Computed values

compound & theory & harmonic mean of the directional hole effective masses [m₀] \\
\hline
magnesium aluminium oxide spinel & GGA-PBE & 2.734 \\